DFT-r2SCAN gives monoclinic PtCuAl4 (C2/m, No. 12) a theoretical electronic band gap of 0.0 eV.
DFT-HSE06 predicts that rhombohedral Cs5CuBi2 (R-3m, No. 166) has a theoretical electronic band gap of 0.9 eV.
DFT-HSE06 predicts that monoclinic Cs2PdTe2 (C2/m, No. 12) has a theoretical electronic band gap of 1.3 eV.
DFT-HSE06 predicts that an orthorhombic Ag2GeSSe2(010) slab (Cmc21, No. 36) (3.6 Å film) has a theoretical electronic band gap of 2.5 eV.
HSEsol predicts that orthorhombic Ti4Co3Ni (Amm2, No. 38) has a theoretical electronic band gap of 0.0 eV.
DFT-PBEsol predicts that Cd2STe (Pmn21) has a theoretical electronic band gap of 0.3 eV.
DFT-HSE06 predicts that a monoclinic NiV2S4(001) slab (C2/m, No. 12) (10.4 Å film) has a theoretical electronic band gap of 0.0 eV.
HISS gives an orthorhombic V2WSi6(001) slab (C222, No. 21) (6.4 Å film) a theoretical electronic band gap of 0.0 eV.
HISS predicts that the (11-20) surface of Cr2TaNbC4 (R-3m) (6.1 Å film) has a theoretical electronic band gap of 0.0 eV.
WC gives a slab cut parallel to the (10-11) plane of MgZr2 (about 14 Å thick, with Ca for the outermost Mg) a theoretical electronic band gap of 0.0 eV.
DFT-HSE06 gives a tetragonal MgPd5Al4(110) slab (P4/mmm, No. 123) (4.3 Å film) a theoretical electronic band gap of 0.0 eV.
BEEF-vdW gives orthorhombic BaIr2In5 (Immm, No. 71) a theoretical electronic band gap of 0.0 eV.